Computed values

We ran r2SCAN on Mg₃N₂ [R3̄c] and found that its volumetric mass density is 2.80 g/cm^3, its energy relative to the most stable decomposition products is 56 meV atom⁻¹ and its cohesive energy per atom is 3.81 eV atom⁻¹. Experiment gives Mg3N2 (Ia-3) a density of 2.704 g/cm³ (X-ray) and a cohesive energy of 442.96 kcal/mol (enthalpy of atomisation at 298.15 K). We ran r2SCAN on SrY₅P₂S₄ [P3̄m1] and found that its volumetric mass density is 4.41 g/cm^3, its energy relative to the most stable decomposition products is 17 meV atom⁻¹, its cohesive energy per atom is 5.62 eV atom⁻¹ and its D(E_F) is 0.28 per eV per atom. We ran r2SCAN+rVV10 on a (021) slab of RbTlGa₂Te₃ [C2/m] and found that its surface energy γ is 0.34 J/m2. We ran r2SCAN on HfIr₆InB [F4̄3m] and found that its energy relative to the most stable decomposition products is 20 meV atom⁻¹ and its D(E_F) is 0.32 per eV per atom. We ran r2SCAN on the (112) surface of LiAg11Au4 [I4/mmm] and found that its surface energy γ is 1.01 J/m2. We ran r2SCAN+rVV10 on RbKTe2 [Pbam] and found that its total magnetic moment per atom is 0.00 μB per atom. We ran r2SCAN on Li₃Ag₄AuSi₄P₈ [P2] and found that its bulk modulus is 80 GPa. When a (001) slab of HfGe₂N₄ [P4₁22] is calculated with r2SCAN, the surface energy γ is 1.51 J/m2. We ran r2SCAN on YRu₂Ge₂ [I4/mmm] and found that its E_f is -0.70 eV atom⁻¹. We ran PBEsol on Ti5RhSb3 [P63/mcm] and found that its total magnetic moment per atom is 0.00 μB per atom. We ran r2SCAN on Ti3Zn4Al5 [Pmmm] and found that its E_f is -0.41 eV atom⁻¹. When MgCo2O4 [Fd-3m] (temperature: 300) is calculated with Boltzmann equation in r2SCAN, the average lattice thermal conductivity at room temperature from the Boltzmann transport equation with r2SCAN is 64.22 W/(m·K), the lowest directional κ_L at room temperature (r2SCAN, phonon BTE) is 64.22 W/(m·K), the ratio of maximum to minimum directional lattice thermal conductivity at room temperature from the Boltzmann transport equation with the r2SCAN functional is 1.00, the r2SCAN Boltzmann-equation mean phonon linewidth relative to frequency at room temperature is 0.39 % and the coherence fraction κ_C/(κ_P + κ_C) at room temperature from r2SCAN BTE calculations is 1.68 %. When ZnHf₄Se₈ [F4̄3m] (element: Hf) is calculated with r2SCAN, with a core hole, the average Hf 4f7/2 binding energy (core-hole method) is 15.60 eV and the span of 4f7/2 XPS binding energies over all hafnium sites is 0.00 eV. We ran HSE06 on AgScSe2 [Fd-3m] and found that its calculated band-gap energy is 1.98 eV. When ZnGa₂ON₂ [P3m1] is calculated with HSE06, the calculated direct band gap is 2.13 eV and the calculated electronic band gap E_g with SOC included is 2.12 eV. We ran r2SCAN+rVV10 on NaGe3O [R-3m] and found that its bulk modulus is 67 GPa. We ran TASK on Sn3W2O9 [P-1] and found that its calculated band-gap energy is 3.21 eV. We ran revTPSS on ThNBr [P4/nmm] and found that its total magnetic moment per atom is 0.00 μB per atom. When AlSi₂P [R3m] is calculated with HSE06, the hole Fermi surface complexity factor (HSE06) is 1.9, the minimum effective mass of holes over all directions at the HSE06 level is 0.48 m_e, the m_h* in the heaviest direction (HSE06) is 3.59 m_e, the min[E_VB1(k) − E_VB2(k)] for the top two valence bands near the VBM (HSE06) is 0.03 eV, the assured valence-band Fermi surface complexity factor N_v*K* from HSE06 is 1.9 and the assured hole DOS mass m_dh calculated with the HSE06 hybrid functional is 1.04 m_e. When ordered CuGa₀.₇₅Al₀.₂₅Se₂ [P4̄] is calculated with HISS, the calculated HISS band gap is 2.03 eV. We ran HSE06 on MgPtO₃ [R3c] and found that its calculated direct band gap is 2.82 eV. When Rb₂₁Ge₅O₄ [I4̄] is calculated with PBEsol, the V/N is 56.8 Å^3/atom. When a (112) slab of LuZrCdTl₅ [P4/mmm] is calculated with r2SCAN, the work function Φ is 3.97 eV. When Mo₃N₂ [R3̄m] is calculated with vdW-DF-cx, the V/N is 11.1 Å^3/atom.